{"compound": "(101) face of alpha-cristobalite SiO2 carrying 4.9 hydroxyls per square nanometre as single silanols", "system": "surface O atom (bonded to Si, and to Hf of the adsorbate; 0.3 Å below the adsorbate-free surface's top heavy atom) beside the adsorbed product of the step O-Hf(C5H5)(NMe2)2* + HCOOH → O-Hf(C5H5)(NMe2)(O2CH)* + HNMe2 (earlier: HfCp(NMe2)3 binds at O-H and loses NMe2 as HNMe2), areal coverage of 0.61 per square nanometer", "method": "r2SCAN ΔSCF on r2SCAN+rVV10 geometries", "remark": "its lab check passed, but had no case like this; the product may have lower forms", "binding energy Eb of the oxygen 1s level with respect to the vacuum level of the surface without adsorbates (calibrated to one measured line) [eV]": 536.39, "EB(O 1s) − EB(substrate O 1s) [eV]": -1.58, "initial-state part of BE(O 1s) − BE(substrate O 1s) [eV]": -0.90, "O 1s final-state shift vs. the substrate line [eV]": -0.68}
{"compound": "hydroxylated (-111) face of monoclinic-phase HfO2 bearing 2.3 terminal and 2.3 bridging OH groups per square nanometer", "system": "O atom (bonded to C, and to Hf of the surface; one of 2 alike) of intact adsorbed tricarbonyl(2,3-dimethylbutadiene)ruthenium, areal coverage of 0.76 per square nanometer", "method": "r2SCAN ΔSCF on r2SCAN+rVV10 geometries", "remark": "its lab check passed, but had no case like this", "binding energy Eb of the oxygen 1s level with respect to the vacuum level of the surface without adsorbates (calibrated to one measured line) [eV]": 539.19, "EB(O 1s) − EB(substrate O 1s) [eV]": 3.99, "initial-state part of BE(O 1s) − BE(substrate O 1s) [eV]": 3.31, "O 1s final-state shift vs. the substrate line [eV]": 0.68}